r²SCAN+rVV10 predicts that Mo(C6H6)2 adsorbed on a full inhibitor layer of acetylacetone (enol) (bound by Hacac → C5H7O2* + ½ H2; 2.7 per nm²), less one molecule per cell, on clean W(110) (supercell area of 1.48 nm²) has a nearest-neighbour distance from the molecule's C to surface W of 2.22 Å, a height of the precursor Mo atom above the topmost heavy atom of the undisturbed layer of 0.8 Å and a sum of the Bader net atomic charges over the adsorbed molecule of -1.05 e.